First-principles data

harmonic transition-state theory on r2SCAN+rVV10//rev-vdW-DF2 predicts that the reaction Ni(CH2CHCH2)(Cp)* → Ni(CH2CHCH2)* + (Cp)* on Al/Ni-terminated NiAl(110) precovered with 5.3 CH3 per nm² (0.94 nm² cell) (remark: the same calculation in rev-vdW-DF2 missed its lab check on clean surfaces' barriers; the saddle has no imaginary mode on a rigid slab; a lower path may have been missed; DFT didn't follow the whole path; may be too fast, as any rise to the separated fragments isn't counted) has a log10 of the forward rate constant in s⁻¹ at 200 °C of -0.1, a log10 of the forward rate constant in s⁻¹ at 300 °C of 2.1, a log10 of the forward rate constant in s⁻¹ at 400 °C of 3.6 and a log₁₀ of the reaction probability per gas-surface collision at 300 °C, without blocking by the layer of -8.9.
harmonic transition-state theory on RPBE//rev-vdW-DF2 predicts that the reaction Ir(EtCp)(CO)2* → Ir(cyclo[C(CHCH3)CHCHCHCH])(CO)2* + H* on Ir(111) (remark: an adsorbate's ring lies on the surface, and has nearly left its metal) has a log10 of the forward rate constant in s⁻¹ at 200 °C of 8.1, a log10 of the forward rate constant in s⁻¹ at 300 °C of 9.0, a log10 of the forward rate constant in s⁻¹ at 400 °C of 9.7 and a log10 of the reverse rate constant in s⁻¹ at 300 °C, per site at unit coverages of 4.7.
harmonic transition-state theory on r2SCAN+rVV10//rev-vdW-DF2 predicts that the reaction Cu(hfac)(vtms)* → Cu(CF3C(O)CC(CF3)O)(vtms)* + H* on Al-terminated θ-CuAl2(001) precovered with 13.7 H per nm² (1.83 nm² cell, hfac: hexafluoroacetylacetonate, vtms: vinyltrimethylsilane, SiC5H12) (remark: the same calculation in rev-vdW-DF2 missed its lab check on clean surfaces' barriers; the surface itself rearranges; the layer rearranges into a higher form than its reference, and a lower one may exist; it may split as it lands; the barrier may be far too high, as the path may not begin at the reactant's lowest pose; may include a further rebuilding of the surface; may be too fast, as any rise to the separated fragments isn't counted) has a log10 of the forward rate constant in s⁻¹ at 200 °C of -20.4, a log10 of the forward rate constant in s⁻¹ at 300 °C of -14.5 and a log10 of the forward rate constant in s⁻¹ at 400 °C of -10.4.
harmonic transition-state theory on r2SCAN+rVV10//rev-vdW-DF2 predicts that MoO2Cl2(ads) → MoO2Cl(ads) + Cl(ads) on Mo(321) at a CO precoverage of 7.2 nm⁻² (lateral cell area: 1.11 nm²) (remark: the same calculation in rev-vdW-DF2 missed its lab check on clean surfaces' barriers; the layer rearranges into a higher form than its reference, and a lower one may exist; it may split as it lands; the barrier may be too high, as the path starts above the reactants' lowest state; the surface itself rearranges; may be too fast, as any rise to the separated fragments isn't counted) has a log10 of the forward rate constant in s⁻¹ at 200 °C of 6.6, a log10 of the forward rate constant in s⁻¹ at 300 °C of 7.7 and a log10 of the forward rate constant in s⁻¹ at 400 °C of 8.5.
harmonic transition-state theory on RPBE//rev-vdW-DF2 predicts that the reaction Rh(CH2CHCHCH2)(Cp)* → Rh(cyclo[CCHCHCHCH])(CH2CHCHCH2)* + H* on Rh(111) (remark: an adsorbate's ring lies on the surface, and has nearly left its metal) has a log10 of the forward rate constant in s⁻¹ at 200 °C of 6.4, a log10 of the forward rate constant in s⁻¹ at 300 °C of 7.4, a log10 of the forward rate constant in s⁻¹ at 400 °C of 8.2 and a log10 of the reverse rate constant in s⁻¹ at 300 °C, per site at unit coverages of 1.9.
harmonic transition-state theory on RPBE//rev-vdW-DF2 gives the reaction Al(Me-amd)(CH3)2* → Al(Me-amd)(CH3)* + CH3* on Al-terminated Ni2Al3(10-11) (Me-amd: N,N'-dimethylacetamidinate) a log10 of the forward rate constant in s⁻¹ at 200 °C of 7.6, a log10 of the forward rate constant in s⁻¹ at 300 °C of 8.5, a log10 of the forward rate constant in s⁻¹ at 400 °C of 9.1, a log10 of the reverse rate constant in s⁻¹ at 300 °C, per site at unit coverages of 0.5 and a log10 of the reaction probability per gas-surface collision at 300 °C of -8.8.
harmonic transition-state theory on RPBE//rev-vdW-DF2 predicts that ring cleavage of surface-bound cyclo[C(CH3)(O)CHCHCHCH] to give the open-chain species CH3C(O)CHCHCHCH* on Pt(111) has a log10 of the forward rate constant in s⁻¹ at 200 °C of 5.4, a log10 of the forward rate constant in s⁻¹ at 300 °C of 6.9, a log10 of the forward rate constant in s⁻¹ at 400 °C of 7.9 and a log10(k_−1/s⁻¹), reverse step, T = 300 °C of 1.0.
harmonic transition-state theory on optB88-vdW//rev-vdW-DF2 predicts that the reaction Ru(tmm)(CO)3* → Ru(CH2C(CH)CH2)(CO)3* + H* on Ru(10-15) precovered with 11.8 H per nm² (1.69 nm² cell, tmm: trimethylenemethane) (remark: the same calculation in rev-vdW-DF2 missed its lab check on clean surfaces' barriers; a ligand is bound by another atom than usual; may be too fast, as any rise to the separated fragments isn't counted) has a log10 of the forward rate constant in s⁻¹ at 200 °C of 1.8, a log10 of the forward rate constant in s⁻¹ at 300 °C of 3.7 and a log10 of the forward rate constant in s⁻¹ at 400 °C of 5.1.
harmonic transition-state theory on r2SCAN+rVV10//rev-vdW-DF2 gives SiHCl3* dissociation to SiCl3* + H* on the (112) face of Si-terminated tetragonal MoSi2 carrying 2.4 (CH3)3CN per nm² (lateral cell area: 1.65 nm²) (remark: the same calculation in rev-vdW-DF2 missed its lab check on clean surfaces' barriers; the barrier may be too low, as DFT didn't follow the whole path; may be too fast, as any rise to the separated fragments isn't counted) a log10 of the forward rate constant in s⁻¹ at 200 °C of 6.4, a log10 of the forward rate constant in s⁻¹ at 300 °C of 7.5, a log10 of the forward rate constant in s⁻¹ at 400 °C of 8.4 and a log₁₀ of the reaction probability per gas-surface collision at 300 °C, without blocking by the layer of -5.6.
harmonic transition-state theory on r2SCAN+rVV10//rev-vdW-DF2 gives the splitting of surface-bound Al(CH3)2Cl into surface-bound Al(CH3)2 and Cl on the Al/Sc-terminated (111) face of Al3Sc already carrying 10.3 adsorbed scandium atoms per square nanometer (lateral cell area: 1.16 nm²) (remark: the same calculation in rev-vdW-DF2 missed its lab check on clean surfaces' barriers; the surface itself rearranges; may include the slab's own magnetism; the program warned about an electronic state; an adsorbed state may be short-lived; it may split as it lands; no saddle was found on the path; may be too fast, as any rise to the separated fragments isn't counted) a log10 of the forward rate constant in s⁻¹ at 200 °C of 11.5, a log10 of the forward rate constant in s⁻¹ at 300 °C of 12.0 and a log10 of the forward rate constant in s⁻¹ at 400 °C of 12.4.
harmonic transition-state theory on rev-vdW-DF2 gives surface I-transfer reaction Al(N(CH3)2)2* + ZrI4* → Al(N(CH3)2)2I* + ZrI3* on ZrAl3(110) (D023 structure, Al-terminated) (remark: this method missed its lab check on barriers) a log10(k_f/s⁻¹) at 200 °C, per site at unit coverages of 6.8, a log10(k_f/s⁻¹) at 300 °C, per site at unit coverages of 7.8, a log10(k_f/s⁻¹) at 400 °C, per site at unit coverages of 8.5 and a log10 of the reverse rate constant in s⁻¹ at 300 °C, per site at unit coverages of 9.6.
harmonic transition-state theory on rev-vdW-DF2 gives the reaction Al(N(CH3)2)2(EtCp)* → Al(N(CH3)2)(EtCp)* + N(CH3)2* on Al/Ru-terminated RuAl(110) (remark: this method missed its lab check on barriers; an adsorbate's ring lies on the surface, and has nearly left its metal) a log10 of the forward rate constant in s⁻¹ at 200 °C of 1.2, a log10 of the forward rate constant in s⁻¹ at 300 °C of 3.4, a log10 of the forward rate constant in s⁻¹ at 400 °C of 5.0 and a log10 of the reverse rate constant in s⁻¹ at 300 °C, per site at unit coverages of 6.8.
harmonic transition-state theory on RPBE//rev-vdW-DF2 predicts that the reaction Si2H6* + F* → SiH3SiH2* + HF* on Si-terminated HfSi(210) (axes b < c < a) (remark: an adsorbate has partly split; only an estimate, as no saddle converged) has a log10(k_f/s⁻¹) at 200 °C, per site at unit coverages of -4.7, a log10(k_f/s⁻¹) at 300 °C, per site at unit coverages of -1.6, a log10(k_f/s⁻¹) at 400 °C, per site at unit coverages of 0.5 and a log10 of the reverse rate constant in s⁻¹ at 300 °C, per site at unit coverages of 8.4.
harmonic transition-state theory on rev-vdW-DF2 gives *SiH3N(CH3)2 decomposition to *N(CH3)2 + *SiH3 over the Si-terminated (111) facet of CoSi2 already covered by 9.0 Cl adatoms per nm² (lateral cell area: 1.12 nm²) (remark: this method missed its lab check on clean surfaces' barriers; the surface itself rearranges; the layer rearranges into a higher form than its reference, and a lower one may exist; may include a further rebuilding of the surface; a lower path may have been missed; no saddle, and the path may rise further; may be too fast, as any rise to the separated fragments isn't counted) a log10 of the forward rate constant in s⁻¹ at 200 °C of -15.2, a log10 of the forward rate constant in s⁻¹ at 300 °C of -10.3, a log10 of the forward rate constant in s⁻¹ at 400 °C of -6.8 and a log₁₀ of the reaction probability per gas-surface collision at 300 °C, without blocking by the layer of -23.1.
harmonic transition-state theory on r2SCAN+rVV10//rev-vdW-DF2 predicts that the splitting of surface-bound NbI5 into adsorbed NbI4 and one iodine adatom on the silicon-terminated (10-12) face of NbSi2 precovered with 7.8 chlorine atoms per square nanometer (lateral cell area: 1.53 nm²) (remark: the same calculation in rev-vdW-DF2 missed its lab check on clean surfaces' barriers; the surface itself rearranges; the layer rearranges into a lower form than its reference; an adsorbed state may be short-lived; it may split as it lands; the layer has a lower arrangement that the search missed; counts from the reactant's rearranged layer; the top may be too high, as its layer is in a higher form than the reactant's; no saddle, as the path falls straight to the products; may be too fast, as any rise to the separated fragments isn't counted) has a log10 of the forward rate constant in s⁻¹ at 200 °C of 13.0, a log10 of the forward rate constant in s⁻¹ at 300 °C of 13.1 and a log10 of the forward rate constant in s⁻¹ at 400 °C of 13.1.
harmonic transition-state theory on optB88-vdW//rev-vdW-DF2 predicts that the splitting of surface-bound AlF3 into adsorbed AlF2 and one fluorine adatom on the aluminum-terminated (110) face of Al3Ta precovered with 8.6 carbon atoms per square nanometer (lateral cell area: 1.4 nm²) (remark: the same calculation in rev-vdW-DF2 missed its lab check on clean surfaces' barriers; the surface itself rearranges; the layer rearranges into a lower form than its reference; the layer has a lower arrangement that the search missed; counts from the reactant's rearranged layer; the top may be too high, as its layer is in a higher form than the reactant's; may include a further rebuilding of the surface) has a log10 of the forward rate constant in s⁻¹ at 200 °C of 7.4, a log10 of the forward rate constant in s⁻¹ at 300 °C of 8.4 and a log10 of the forward rate constant in s⁻¹ at 400 °C of 9.2.